Q: What does transition-state theory on rev-vdW-DF2//r2SCAN+rVV10 give for the reaction NH3(g) → NH2* + H* (dissociative adsorption) at the two atoms of one dimer (bare Si and bare Si) on otherwise H-covered Si(001)-2×1 (2.36 nm² cell) (remark: r2SCAN+rVV10 missed its lab check on barriers)?
A: The log10 of the reaction rate per free site in s⁻¹ from the gas at 1 Torr and 1000 °C is 4.6, the log10 of the rate constant in s⁻¹ from the adsorbed state at 400 °C is 8.3, the log10 of the rate constant in s⁻¹ from the adsorbed state at 600 °C is 9.3, the log10 of the rate constant in s⁻¹ from the adsorbed state at 800 °C is 10.0 and the log10 of the rate constant in s⁻¹ from the adsorbed state at 1000 °C is 10.5.

Q: What does transition-state theory on RPBE//r2SCAN+rVV10 give for the etch step (*O)3SiF + SF4(g) → (*O)2SiF2 + *OSF3 (SF4 breaking the Si-O back bond) on amorphous SiO2 with 4.1 OH per nm² (at the Si that starts bonded to F at 1.58, O at 1.60, O at 1.61 and O at 1.63 Å, whose 1.60 Å bond breaks, 1.45 nm² cell) (remark: r2SCAN+rVV10 missed its lab check on barriers; one patch of a glass that a learned potential made; one site of one small amorphous model; the reference surface relaxed to a lower form; the surface is metastable, as it has a lower form)?
A: The log10 of the reaction rate per free site in s⁻¹ from the gas phase at 1 Torr and 25 °C is -21.8, the log10 of the reaction rate per free site in s⁻¹ from the gas phase at 1 Torr and 250 °C is -12.2 and the log10 of the reaction rate per free site in s⁻¹ from the gas phase at 1 Torr and 600 °C is -6.9.